monoclinic In<sub>2</sub>Al<sub>5</sub>P<sub>4</sub>Sb<sub>3</sub> (Cm), neutral V<sub>P</sub> center (site 2 of 4), 70-atom supercell, referenced to the pure elements
functional: LDA
remark: doubtful: it includes the strain energy of another functional's geometry
energy of formation: 3.6 eV

Ni3Cu2Al (P-3), neutral Al vacancy, 36-atom cell, from the pure elements
functional: r²SCAN
energy of formation: 3.4 eV

tetragonal MgAg<sub>2</sub>SiS<sub>4</sub> (I-42m), neutral V<sub>Mg</sub> center, 32-atom supercell, referenced to the pure elements
functional: r²SCAN
energy of formation: 4.6 eV

orthorhombic BaLa<sub>2</sub>S<sub>4</sub> (Cmcm), neutral F<sub>i</sub> center, 28-atom supercell, referenced to the pure elements
functional: GGA-PBEsol
energy of formation: -2.1 eV

cubic MgYPt<sub>2</sub> (Fm-3m), neutral Y<sub>Pt</sub> center, 32-atom supercell, referenced to the pure elements
functional: GGA-PBEsol
remark: doubtful
energy of formation: 2.1 eV

monoclinic In<sub>6</sub>AlP<sub>2</sub>As<sub>5</sub> (Cm), neutral V<sub>In</sub> center (site 3 of 6), 42-atom supercell, referenced to the pure elements
functional: r²SCAN+D4
remark: doubtful
energy of formation: 3.9 eV

monoclinic HfNbSeTe<sub>3</sub> (Pm), neutral V<sub>Nb</sub> center, 24-atom supercell, referenced to the pure elements
functional: vdW-DF-C09
remark: doubtful: it includes the strain energy of another functional's geometry
energy of formation: 2.6 eV

tetragonal IrCu<sub>2</sub>Al<sub>3</sub> (P4/mmm), neutral V<sub>Cu</sub> center, 24-atom supercell, referenced to the pure elements
functional: BLYP
remark: doubtful: it includes the strain energy of another functional's geometry
energy of formation: -0.5 eV

Mo2STe3 (P-6m2), neutral Mo-on-Te antisite (site 3 of 3), 36-atom cell, from the pure elements
functional: LDA
remark: doubtful: it includes the strain energy of another functional's geometry
energy of formation: 4.2 eV

AgTl3Te2 (P21/c), neutral Te-on-Tl antisite (8-fold site), 24-atom cell, from the pure elements
functional: r²SCAN
energy of formation: 1.3 eV

orthorhombic Ba<sub>2</sub>GaAsP (Pmmn), neutral Ga<sub>As</sub> center, 30-atom supercell, referenced to the pure elements
functional: WC
remark: doubtful: it includes the strain energy of another functional's geometry
energy of formation: 2.0 eV

tetragonal ScZrS (P4/nmm), neutral Sc<sub>S</sub> center, 24-atom supercell, referenced to the pure elements
functional: GGA-PBEsol
energy of formation: 5.2 eV

tetragonal NpAs<sub>2</sub> (P4/nmm), neutral V<sub>Np</sub> center, 24-atom supercell, As-rich conditions
functional: MACE-MPA-0 (machine-learned potential)
energy of formation: 2.2 eV

trigonal Ni<sub>3</sub>Au<sub>3</sub>InSn<sub>5</sub> (P3m1), neutral Au<sub>Ni</sub> center (site 2 of 3), 36-atom supercell, referenced to the pure elements
functional: mBEEF
remark: doubtful: it includes the strain energy of another functional's geometry
energy of formation: 0.2 eV

monoclinic La<sub>6</sub>GeBi<sub>2</sub>Te<sub>3</sub> (C2/m), neutral Ge<sub>Bi</sub> center, 36-atom supercell, referenced to the pure elements
functional: SevenNet-0 (machine-learned potential)
energy of formation: 0.1 eV

MgCd5STe5 (P3m1), neutral S-on-Te antisite (site 2 of 5), 36-atom cell, from the pure elements
functional: r²SCAN+D3(BJ)-ATM
energy of formation: -0.5 eV

tetragonal VCo<sub>9</sub>Al<sub>2</sub> (P4/mmm), neutral v<sub>Al</sub> center, 48-atom supercell, referenced to the pure elements
functional: SevenNet-l3i5 (machine-learned potential)
energy of formation: 2.3 eV

triclinic In<sub>6</sub>AlAs<sub>5</sub>Sb<sub>2</sub> (P1), neutral V<sub>As</sub> center (site 5 of 5), 28-atom supercell, referenced to the pure elements
functional: HSE
remark: doubtful: it includes the strain energy of another functional's geometry
energy of formation: 2.8 eV

MnCO3 (P2/c), neutral C vacancy, 40-atom cell, from the pure elements
functional: HSE
remark: not the ground state; doubtful: it includes the strain energy of another functional's geometry
energy of formation: 8.1 eV

tetragonal BaMg<sub>2</sub>PtSi (I4mm), neutral V<sub>Mg</sub> center, 25-atom supercell, referenced to the pure elements
functional: GGA-PBEsol
energy of formation: 2.0 eV

RbKAgP (P21/m), neutral Li interstitial, 32-atom cell, from the pure elements
functional: HSE
remark: doubtful: it includes the strain energy of another functional's geometry
energy of formation: 1.6 eV

monoclinic AgCu<sub>8</sub>Sn<sub>3</sub> (C2), neutral V<sub>Cu</sub> center (site 3 of 5), 48-atom supercell, referenced to the pure elements
functional: GGA-PBEsol
energy of formation: 0.3 eV

orthorhombic Hf<sub>5</sub>Co<sub>2</sub>Sb (Fmmm), neutral V<sub>Sb</sub> center, 32-atom supercell, referenced to the pure elements
functional: HSE
remark: doubtful: it includes the strain energy of another functional's geometry
energy of formation: 4.0 eV

trigonal In<sub>2</sub>Ga<sub>2</sub>SeTe<sub>3</sub> (P3m1), neutral V<sub>Se</sub> center, 32-atom supercell, referenced to the pure elements
functional: LDA
remark: doubtful: it includes the strain energy of another functional's geometry
energy of formation: 2.2 eV

CoAuIn3 (P3m1), neutral Co vacancy, 30-atom cell, from the pure elements
functional: GGA-PBEsol
energy of formation: 0.1 eV

Al2Mn2YC (P4/mmm, tetragonal), neutral Al vacancy, 24 atoms per supercell, pure elements as reference
functional: LDA
remark: doubtful: it includes the strain energy of another functional's geometry
energy of formation: 2.8 eV

rhombohedral Au<sub>2</sub>CuZn<sub>4</sub> (R-3m), neutral Cu<sub>Zn</sub> center (13-fold site), 28-atom supercell, referenced to the pure elements
functional: r²SCAN
energy of formation: 0.3 eV

Sn4Ge4SSe7 (Pm), neutral Sn vacancy (site 3 of 3), 32-atom cell, from the pure elements
functional: rev-vdW-DF2
remark: doubtful: it includes the strain energy of another functional's geometry
energy of formation: 2.0 eV

rhombohedral Ag<sub>3</sub>TaSSe<sub>3</sub> (R3m), neutral Ag<sub>i</sub> center, 32-atom supercell, referenced to the pure elements
functional: GGA-PBEsol
energy of formation: 1.5 eV

monoclinic InGa<sub>5</sub>Al<sub>2</sub>P<sub>8</sub> (Pm), neutral P<sub>i</sub> center, 32-atom supercell, referenced to the pure elements
functional: LDA
remark: doubtful: it includes the strain energy of another functional's geometry
energy of formation: 3.1 eV

orthorhombic BaHfS<sub>3</sub> (Cmcm), neutral Hf<sub>i</sub> center, 30-atom supercell, referenced to the pure elements
functional: GGA-PBEsol
energy of formation: -0.6 eV

hexagonal TiNbCSn (P-6m2), neutral V<sub>C</sub> center, 32-atom supercell, referenced to the pure elements
functional: GGA-PBEsol
remark: doubtful
energy of formation: 2.8 eV